* (101)-oriented alpha-cristobalite SiO2 with 4.9 Q3 Si-OH surface sites per nm², band of the bend of OH bonded to Si (mixed with the Si-O stretch of OH bonded to Si; the lower in wavenumber of 2 such; 3 modes per cell) at the reacting site before the step O-MoOCl3* + H → O-MoOCl2* + HCl (earlier: MoOCl4 binds at O-H and loses Cl as HCl), 1.6 nm² supercell: rev-vdW-DF2 (remark: not checked against measurements) integrated IR absorption intensity per cell, polarised along the surface normal 92 km/mol
* ZrB2 (space group P6/mmm), Be at the B position (Be_B), chemical potentials bounded by the elemental phases or spontaneous vacancy formation, competing compounds not considered: PBEsol on r2SCAN geometries (remark: not checked against measurements; may not be converged with the cell's size) dissolution energy of Be from bulk Be (Zr-rich) -0.65 eV, dissolution energy of Be from bulk Be (B-rich) 0.97 eV
* Si dangling bond backed by C_2O in the interface region of SiO2 on the 3C-SiC(001) substrate, 0.8 Å into the 3C-SiC from interface 2: r²SCAN (remark: one site in one model; the same calculation in HSE06 failed its lab check) effective correlation energy U_eff at charge state 0 1.14 eV
* monoclinic HfO2(-111) with hydroxyl coverages of 2.3 OH/nm² (terminal) and 2.3 OH/nm² (bridging), reaction O-H* + O-Hf(OtBu)3* → (O)2Hf(OtBu)2* + tBuOH (later ligand exchange; following O-H* + Hf(OtBu)4 → O-Hf(OtBu)3* + tBuOH; the grafted Hf is bonded to two O of the surface), surface cell area 1.31 nm²: r2SCAN+rVV10 (remark: the saddle may be that of another motion) transition-state Bader charge of the reacting H atom 0.61 e
* Pt (space group Fm-3m), Pt vacancy at the top of the slip by 1/6[11-2] on (111): RPBE on r2SCAN geometries (remark: not checked against measurements) segregation energy at the site closest to the fault plane (negative = bound) 0.094 eV, segregation energy at the lowest-energy site near the fault (negative = bound) -0.037 eV
* bixbyite Y2O3, Ca–Hf defect pair (Ca_Y–Hf_Y), ground-state structure at each charge state q: HSEsol (remark: not checked against measurements) (-/0) defect level above the top of the valence band 5.46 eV, d(ET − EV)/dp, 0/-1 level 19 meV/GPa, pressure dependence of the (0/-1) level depth below EC, d(EC − ET)/dP 8 meV/GPa
* bismuth at the Σ5 (001) twist grain boundary in face-centered cubic copper, solute coverage of one atom per 0.64 nm²: RPBE (remark: the same calculation in r2SCAN missed its lab check) solute segregation energy to the lowest-energy site from a substitutional site in bulk Cu (negative if bound) -0.93 eV
* the reaction CH3C* → CH3* + C* on Si/Ti-terminated Ti5Si3(0001): r2SCAN+rVV10//rev-vdW-DF2 (remark: the same calculation in rev-vdW-DF2 missed its lab check; run without spin, with rev-vdW-DF2's change with spin added; the program warned about an electronic state; the barrier may be far too high, as the top wasn't joined to the reactant; no saddle, as the path falls straight to the products) energy barrier of the proposed pathway from the adsorbed reactant 0.97 eV